Compound, System, Method, Remark, Result
cubic perovskite LaGaO3, -, DFT-PBE, -, electron effective mass 0.63 m_e
beta-CoAl, "[111] axis strained by +4.5%, remaining dimensions unchanged", EAM (force field), without LO-TO splitting, maximum zone-center phonon frequency (no LO-TO splitting) 362 1/cm